Computed values

Y2MgSnN [P4/mmm, No. 123] by DFT-r2SCAN -> states at the Fermi level per eV per atom of its element (Y 4d) 0.68, states at the Fermi level per eV per atom of its element (Sn 5s) 0.020, states at the Fermi level per eV per atom of its element (Sn 5p) 0.13, states at the Fermi level per eV per atom of its element (N 2p) 0.093